Computed values

formula & space group & theory & V/N [Å3/atom] \\
\hline
TaNb$_4$N$_5$ & #8 & PET-MAD-S 1.6 (machine-learned potential) & 10.9 \\
Na$_6$MnO$_4$ & #186 & DFT (PBEsol) & 13.5 \\
La$_3$Sn$_2$N$_3$O$_4$ & #71 & MACE-MPA-0 (machine-learned potential) & 14.8 \\
La$_2$RuAlO$_6$ & #87 & r2SCAN meta-GGA & 11.7 \\